DFT results

Mg-La-Cu-Zn compound MgLaCuZn [F-43m] | rev-vdW-DF2 | ΔH_f -0.27 eV/atom
Cd3Mg2SSe4 [R3m] | r²SCAN+rVV10+SOC | ΔH_f -1.03 eV/atom
Ti-Pd-Zn compound Ti3Pd2Zn [P4mm] | HSE06 (remark: doubtful: it includes the strain energy of another functional's geometry) | ΔH_f -0.52 eV/atom
tin cadmium telluride SnCd2Te3 [Pmn2_1] | LDA (remark: doubtful: it includes the strain energy of another functional's geometry) | ΔH_f -0.20 eV/atom
TiGe [P213] | LDA | ΔH_f -0.54 eV/atom
RbLiGeF6 [P312] | r²SCAN+D3(BJ) (remark: doubtful: it includes the strain energy of another functional's geometry) | ΔH_f -2.99 eV/atom
Li2PdF3Br [Amm2] | AM05 | ΔH_f -1.83 eV/atom
GaAlB2As2P2 [Pm] | SCAN (remark: doubtful: it includes the strain energy of another functional's geometry) | ΔH_f -0.14 eV/atom
Ga4PAsSb2 [Pmm2] | HSE06 | ΔH_f -0.32 eV/atom
yttrium scandium carbide Y3ScC2 [R-3m] | GGA-PBEsol | ΔH_f -0.36 eV/atom
AgPS [Pnma] | r²SCAN | ΔH_f -0.17 eV/atom
barium scandium sulfide Ba3Sc2S6 [I4/mmm] | PET-OMat-S (machine-learned potential) | ΔH_f -2.03 eV/atom
indium gallium aluminum nitride In2GaAl2N5 [R3m] | r²SCAN | ΔH_f -0.70 eV/atom
InGa4As4P [Imm2] | LDA | ΔH_f -0.30 eV/atom
Ba4Zn2As3P [Cm] | HSE06 | ΔH_f -1.10 eV/atom
BaTaO3 [P4/mmm] | r²SCAN+D3(BJ)-ATM | ΔH_f -3.18 eV/atom
NaLiPd3O4 [Imm2] | HSE06 | ΔH_f -0.96 eV/atom
Sn2Cd2SeTe3 [R3m] | rVV10 | ΔH_f -0.33 eV/atom
RbGeAs [P3m1] | r²SCAN+D3(BJ) | ΔH_f -0.37 eV/atom
molybdenum tungsten iron silicide MoWFe6Si4 [I4/mmm] | HSE06 | ΔH_f 0.24 eV/atom
MoOBr2I2 [C2/m] | r²SCAN (remark: doubtful: it includes the strain energy of another functional's geometry) | ΔH_f -0.90 eV/atom
Sb2Se5 [C2/c] | HSE06 | ΔH_f 0.03 eV/atom
Hf-Ti-Ag-Cu compound HfTiAgCu [P4mm] | r²SCAN | ΔH_f -0.09 eV/atom
strontium cadmium oxide Sr2Cd3O5 [Cmmm] | HSE06 | ΔH_f -1.53 eV/atom